Within a calculation of the electrons' pair interaction (RPA screening on LDA's bands, with Morel-Anderson retardation), CoNi2Sn4 [C2/m] is found to have a Coulomb repulsion μ* for phonons of 25 meV of 0.11.
Y4BiTe3 [Pm-3m] was studied in a calculation of the electrons' pair interaction (RPA screening on LDA's bands, with Morel-Anderson retardation), where its Coulomb repulsion μ* for phonons of 25 meV equals 0.10.
ZrMoGe [Pnma] was studied in a calculation of the electrons' pair interaction (RPA screening on LDA's bands, with Morel-Anderson retardation), where its Coulomb repulsion μ* for phonons of 25 meV equals 0.09.